DFT results

At the ωB97X-D3(BJ) level, gaseous NiCl(OH) (name: chloro(hydroxo)nickel) shows a Hirshfeld charge on the Ni atom of 0.44 e, a Hirshfeld charge on the Cl atom of -0.25 e, a Hirshfeld charge on the hydroxo ligand of -0.19 e, a Hirshfeld spin population on the Ni atom of 1.62, a Hirshfeld spin population on the Cl atom of 0.13 and a Hirshfeld spin population on the hydroxo ligand of 0.25. According to ωB97X-D3(BJ), gaseous Ni(dmap)⁻ (triplet, anion of: (1-dimethylamino-2-propoxo)nickel) (remark: a ground state's spin is unsure) has a Hirshfeld charge on the Ni atom of -0.45 e, a Hirshfeld charge on the 1-dimethylamino-2-propoxo ligand of -0.55 e, a Hirshfeld spin population on the Ni atom of 1.79 and a Hirshfeld spin population on the 1-dimethylamino-2-propoxo ligand of 0.21. According to ωB97X-D3(BJ), gaseous Ni(N2)⁻ (doublet, in loosely held pieces, anion of: (dinitrogen)nickel) has a Hirshfeld charge on the Ni atom of -0.95 e and a Hirshfeld spin population on the Ni atom of 1.00. According to ωB97X-D3(BJ), gaseous NiMe2⁻ (doublet, anion of: dimethylnickel) has a Hirshfeld charge on the Ni atom of -0.08 e, a Hirshfeld charge on each methyl ligand of -0.46 e, a Hirshfeld spin population on the Ni atom of 1.02 and a Hirshfeld spin population on each methyl ligand of -0.01. According to ωB97X-D3(BJ), gaseous Ni(EtCp)(OH)⁻ (doublet, anion of: (ethylcyclopentadienyl)(hydroxo)nickel) has a Hirshfeld charge on the Ni atom of 0.03 e, a Hirshfeld charge on the ethylcyclopentadienyl ligand of -0.61 e, a Hirshfeld charge on the hydroxo ligand of -0.42 e, a Hirshfeld spin population on the Ni atom of 0.91, a Hirshfeld spin population on the ethylcyclopentadienyl ligand of 0.04 and a Hirshfeld spin population on the hydroxo ligand of 0.05. According to ωB97X-D3(BJ), gaseous Ni(CO)3(N2) (name: tricarbonyl(dinitrogen)nickel) has a Hirshfeld charge on the Ni atom of -0.05 e, a Hirshfeld charge on each carbonyl ligand of -0.01 e and a Hirshfeld charge on the dinitrogen ligand of 0.08 e. According to ωB97X-D3(BJ), gaseous Ni(CO)(N2) (name: carbonyl(dinitrogen)nickel) has a Hirshfeld charge on the Ni atom of -0.06 e, a Hirshfeld charge on the carbonyl ligand of -0.03 e and a Hirshfeld charge on the dinitrogen ligand of 0.08 e. According to ωB97X-D3(BJ), gaseous Ni(EtCp) (name: (ethylcyclopentadienyl)nickel) has a Hirshfeld charge on the Ni atom of 0.22 e, a Hirshfeld charge on the ethylcyclopentadienyl ligand of -0.22 e, a Hirshfeld spin population on the Ni atom of 0.90 and a Hirshfeld spin population on the ethylcyclopentadienyl ligand of 0.10. At the ωB97X-D3(BJ) level, gaseous Ni(NH3)⁺ (doublet, cation of: amminenickel) shows a Hirshfeld charge on the Ni atom of 0.61 e, a Hirshfeld charge on the ammine ligand of 0.39 e, a Hirshfeld spin population on the Ni atom of 0.98 and a Hirshfeld spin population on the ammine ligand of 0.01. According to ωB97X-D3(BJ), gaseous NiCl⁺ (triplet, cation of: nickel monochloride) has a Hirshfeld charge on the Ni atom of 0.92 e, a Hirshfeld charge on the Cl atom of 0.08 e, a Hirshfeld spin population on the Ni atom of 1.57 and a Hirshfeld spin population on the Cl atom of 0.43. At the ωB97X-D3(BJ) level, gaseous NiH⁻ (triplet, anion of: nickel monohydride) (remark: a ground state's spin is unsure) shows a Hirshfeld charge on the Ni atom of -0.75 e, a Hirshfeld charge on the H atom of -0.25 e, a Hirshfeld spin population on the Ni atom of 1.91 and a Hirshfeld spin population on the H atom of 0.09. According to ωB97X-D3(BJ), gaseous Ni(CO)(PF3)⁻ (doublet, anion of: carbonyl(trifluorophosphine)nickel) has a Hirshfeld charge on the Ni atom of -0.34 e, a Hirshfeld charge on the carbonyl ligand of -0.32 e, a Hirshfeld charge on the trifluorophosphine ligand of -0.35 e, a Hirshfeld spin population on the Ni atom of 0.19, a Hirshfeld spin population on the carbonyl ligand of 0.45 and a Hirshfeld spin population on the trifluorophosphine ligand of 0.36. At the ωB97X-D3(BJ) level, gaseous Ni(PMe3)⁺ (doublet, cation of: (trimethylphosphine)nickel) shows a Hirshfeld charge on the Ni atom of 0.44 e, a Hirshfeld charge on the trimethylphosphine ligand of 0.56 e, a Hirshfeld spin population on the Ni atom of 0.99 and a Hirshfeld spin population on the trimethylphosphine ligand of 0.01. At the ωB97X-D3(BJ) level, gaseous Ni(CO)2(NH3) (name: amminedicarbonylnickel) shows a Hirshfeld charge on the Ni atom of -0.05 e, a Hirshfeld charge on each carbonyl ligand of -0.10 e and a Hirshfeld charge on the ammine ligand of 0.26 e. At the ωB97X-D3(BJ) level, gaseous NiF (name: nickel monofluoride) shows a Hirshfeld charge on the Ni atom of 0.40 e, a Hirshfeld charge on the F atom of -0.40 e, a Hirshfeld spin population on the Ni atom of 0.99 and a Hirshfeld spin population on the F atom of 0.01. At the ωB97X-D3(BJ) level, gaseous Ni(NH2) (name: amidonickel) shows a Hirshfeld charge on the Ni atom of 0.21 e, a Hirshfeld charge on the amido ligand of -0.21 e, a Hirshfeld spin population on the Ni atom of 0.87 and a Hirshfeld spin population on the amido ligand of 0.13. At the ωB97X-D3(BJ) level, gaseous Ni(CO)3(thf) (name: tricarbonyl(tetrahydrofuran)nickel) shows a Hirshfeld charge on the Ni atom of -0.07 e, a Hirshfeld charge on each carbonyl ligand of -0.03 e and a Hirshfeld charge on the tetrahydrofuran ligand of 0.18 e.